crystal; space group; method; result
Li₂ZrTeO₆; R3; r²SCAN+rVV10; "density 5.14 g/cm³; decomposition energy (negative if stable) -5 meV per atom; cohesive energy Ec 5.24 eV/atom"
IrSn₂; Fm3̄m; r2SCAN; "density 11.06 g/cm³; decomposition energy (negative if stable) -45 meV per atom; cohesive energy Ec 4.85 eV/atom; D(EF) 0.40 per eV per atom"
Pd₂CuSn; P4/mmm; r2SCAN; E_form -0.4 eV/atom
BaLa2CrTe5; I4/mcm; PBE; atomic volume 34 Å³ per atom